Calculated properties

[MACE-MPA-0 (machine-learned potential)] YAg5 intermetallic (F-43m): lowest optical phonon frequency at Γ (imaginary shown as negative) = 33.29 cm-1
[SCAN+rVV10] ZrVS3Se (P3m1): electronic density of states near the Fermi level (within about 0.2 eV) = 0.206 states/eV per atom, spin polarisation near the Fermi level = 86.65 %, highest spin moment of any atom = 1.396 μ_B
[PBEsol] RhSc3S6 (rhodium scandium sulfide) (R-3) (remark: doubtful): low-frequency dielectric constant = 24.3
[HSE06] AuBO2 (Fmmm): computed electronic band gap = 2.47 eV
[PBEsol0] PbSnGe3Si3 (Pm): computed electronic band gap = 1.01 eV
[PBEsol] Ba2AlBiO6 (barium aluminum bismuth oxide) (Fm-3m): bulk modulus B_0 = 141 GPa
[PBEsol] LaNiAs (lanthanum nickel arsenide) (P6_3/mmc): formation energy per atom = -1.09 eV atom⁻¹
[rSCAN] ordered Sn0.125Si0.375Ge0.5 (P3m1), at a pressure of 0.5 GPa: electronic density of states near the Fermi level (within about 0.2 eV) = 0.073 states/eV per atom
[HSE06] TaSr2NO3 (Cmcm): a = 12.45 Å, unit cell dimension b = 5.780 Å, unit-cell edge length c = 5.720 Å, density = 6.748 g/cc, mean nearest-neighbor separation = 2.136 Å
[PBEsol] scheelite calcium tungsten oxide, under uniaxial strain of +2% in the [001] direction, other dimensions fixed: low-frequency dielectric constant = 11.5 [measured: unstrained CaWO4 (I41/a): static permittivity = 10 (ceramic, microwave frequency)]
[PBEsol] Mg4RhNi intermetallic (P4/mmm): formation energy per atom = -0.22 eV atom⁻¹
[PBEsol+DMFT] NiPSe3 (nickel phosphorus triselenide) (C2/m), (001)-plane biaxial strain: +2.4% (remark: not the ground state): max. long-lived d moment (PM state) = 1.805 μ_B, highest instantaneous on-site magnetic moment of the d electrons = 1.871 μ_B